- VW4Si3 (I4/mcm), (101) surface, 4.3 Å film: DFT-r2SCAN E_surf 2.3 J m-2
- BaZrN2 (P4/nmm), (100) surface, 6.2 Å film: HSE12s EA 1.4 eV
- trigonal Ru6Nb2TaTi3 (P-3m1): DFT-r2SCAN a 4.402 angstrom, unit-cell edge length c 10.80 angstrom
- tetragonal BiAg4Sr2Sb3 (P-4m2), germanium dopant on an antimony site (4-fold site), 1 of 12 replaced: DFT-r2SCAN N(E) within ~0.4 eV of EF 0.239 states/eV per atom
- tetra-auricupride (CuAu), calcium dopant on a copper site, 1 of 16 replaced: PET-OMat-S (machine-learned potential) substitution energy -0.7 eV
- orthorhombic MnY2S4 (Cmc21): r2SCAN+rVV10 (remark: not the ground state) maximum local spin moment 4.455 Bohr magnetons
- trigonal Zr3HfC2 (P-3m1), tantalum dopant on a hafnium site, dopant: Ta, 16.7%: DFT-r2SCAN N(E) within ~0.4 eV of EF 0.715 states/eV per atom
- monoclinic MoVAs4 (Cm), (010) face, 6.5 Å thin film: DFT-PBEsol electron work function 4.7 eV
- L12 TiPd3 (Pm-3m), Ta substituting for Ti, 1 in 8: TM (remark: doubtful) N(E) within ~0.4 eV of EF 1.057 states/eV per atom
- C14 Zn2Ti (P63/mmc), gallium dopant on a zinc site (12-fold site), 1 of 24 replaced: BLYP (remark: doubtful: it includes the strain energy of another functional's geometry) substitution energy 0.1 eV
- ZrSnS3Se (Pmn21), sheet, 3 layers: HSE06+D3 (remark: doubtful) ionization potential 6.8 eV
- Ti3Sb (I4/mcm), (101) surface, 11.6 Å film: MS-PBEl N(E) within ~0.2 eV of EF 0.987 states/eV per atom
- monoclinic CoCa2TeO6 (P21/c), indium dopant on a calcium site, 1 of 8 replaced: optPBE-vdW net magnetic moment of the simulation cell (spin only) 11 Bohr magnetons, maximum local spin moment 2.440 Bohr magnetons
- trigonal CuNi3Ti2 (P-3m1), (11-20) face, 4.1 Å thin film: DFT-r2SCAN electron work function 4.3 eV
- monoclinic MoWO6 (Pm): GW (G₀W₀@r2SCAN) theoretical band gap 2.9 eV
- Hf3GaN (Cmcm), (110) surface, 9.5 Å film: DFT-HSE06 (remark: doubtful: it includes the strain energy of another functional's geometry) E_surf 2.3 J m-2